Computed values

Tl2HfF6 in R3m by r²SCAN -> energy relative to competing phases 66 meV atom⁻¹
Nb2CN in No. 194 by r²SCAN -> energy relative to competing phases 67 meV atom⁻¹, D(E_F) 0.30 per eV per atom
MgZrH4 in No. 123 by r²SCAN -> energy relative to competing phases 52 meV atom⁻¹, D(E_F) 0.19 per eV per atom
Nb2MoSi2 in No. 127 by r²SCAN -> energy relative to competing phases 36 meV atom⁻¹
Pa14Ni8Cu42Al in No. 174 by r²SCAN -> energy relative to competing phases 13 meV atom⁻¹, cohesive energy E_c 4.65 eV atom⁻¹, D(E_F) 0.61 per eV per atom
K3Na3(NO2)Br5 in No. 1 by r²SCAN -> energy relative to competing phases 39 meV atom⁻¹
Ga3AsS3 in No. 7 by r²SCAN -> energy relative to competing phases 13 meV atom⁻¹, cohesive energy E_c 3.59 eV atom⁻¹
MgBeF4 in No. 63 by r2SCAN+rVV10 -> energy relative to competing phases 33 meV atom⁻¹
K2PdC2 in No. 164 by r²SCAN -> energy relative to competing phases -25 meV atom⁻¹
DyCuOTe in No. 129 by r²SCAN -> energy relative to competing phases 44 meV atom⁻¹
Na2RhH3 in No. 71 by r2SCAN+rVV10 -> energy relative to competing phases 57 meV atom⁻¹, D(E_F) 0.13 per eV per atom
MgPd2Sn2 in No. 164 by r²SCAN -> energy relative to competing phases 10 meV atom⁻¹, D(E_F) 0.18 per eV per atom
K3PO2S2 in No. 62 by r2SCAN+rVV10 -> energy relative to competing phases 29 meV atom⁻¹
ZrO2 in No. 11 by r²SCAN -> energy relative to competing phases 20 meV atom⁻¹
Rb2Ti3O7 in No. 12 by r²SCAN -> energy relative to competing phases 60 meV atom⁻¹
VO(PO4) in No. 12 by r2SCAN+rVV10 -> energy relative to competing phases 44 meV atom⁻¹